Neutral N_i in Au4Ga3La2Si (space group No. 115) (30-atom supercell) was studied in r2SCAN, where its density of states within about 0.4 eV of the Fermi level equals 0.426 states/eV per atom.
Within HLE17, neutral V_Sn (next to 2 Si and 2 Sn) in ordered Sn0.5Ge0.125Si0.375 (space group No. 1) (32-atom supercell) is found to have a density of states within about 0.4 eV of the Fermi level of 0.196 states/eV per atom.
Within r²SCAN+D3(BJ), P substituting for Se (site 2 of 5) in Hf5S3Se5Te2 (space group P3m1) (1 in 15) is found to have a density of states within about 0.4 eV of the Fermi level of 0.124 states/eV per atom.
F substituting for O (site 4 of 8) in Ca3LaTi4O12 (space group Pm) (1 in 24) was studied in LDA, where its density of states within about 0.4 eV of the Fermi level equals 0.271 states/eV per atom.